DFT results

| Compound | Symmetry | System | Method | Remark | Result |
|---|---|---|---|---|---|
| In-Ga-Zn oxide (amorphous, 4:1:1 metal atomic ratio) | - | O atom (bonded to 3 In and 1 Ga at 1.98 to 2.29 Å), defect-free quenched configuration #4 | LAK on r2SCAN geometries | such values missed their lab check; a learned potential made the glass | nuclear quadrupole coupling constant C_Q of ¹⁷O -1.60 MHz |
| P42/mnm SnO2 with [Sb_Sn] = 1.7×10²¹ cm⁻³ (6.25% of Sn sites) | - | periodic charge-neutral doping, pristine r2SCAN lattice constants, SOC not included | HSE06 on r2SCAN geometries | not checked against measurements | rigid-band E_F − E_CBM of the pure host at equal electron concentration 1.620 eV; D(E_F) for rigid bands of the pure host at matched electron density 2.1e+21 per eV per cm³ |
| Rh | Fm-3m | (111)[11-2] shear with a fixed superimposed hydrostatic pressure of 4 GPa, other stresses relaxed to their hydrostatic values, stress and strain in excess of the hydrostatic preload | r2SCAN | not checked against measurements | ideal shear strength (first maximum of the true stress) 13.0 GPa; critical engineering shear strain at the stress peak 14 % |
| free pair of neutral technetium and iridium atoms | - | energetically most favorable electronic state identified | scalar-relativistic r2SCAN | - | highest occupied molecular orbital (HOMO) energy at r = 0.8 Å -3.84 eV; highest occupied molecular orbital (HOMO) energy at r = 0.9 Å -4.01 eV; highest occupied molecular orbital (HOMO) energy at r = 1 Å -4.32 eV; highest occupied molecular orbital (HOMO) energy at r = 1.1 Å -4.36 eV; highest occupied molecular orbital (HOMO) energy at r = 1.2 Å -3.26 eV; highest occupied molecular orbital (HOMO) energy at r = 1.3 Å -3.58 eV |